| formula | symmetry | method | direction-averaged linear CTE at room temperature (r2SCAN+rVV10) [10⁻⁶/K] | average linear thermal expansion coefficient from 300 to 1000 K calculated with r2SCAN [10⁻⁶/K] | thermodynamic Gruneisen parameter γth at room temperature from the r2SCAN meta-GGA | (∂P/∂T)_V at room temperature (r2SCAN) [MPa/K] |
|---|---|---|---|---|---|---|
| NiS2 | Fd-3m, no. 227 | r²SCAN+rVV10, quasi-harmonic to first order | 4.7 | 4.9 | 0.43 | 0.91 |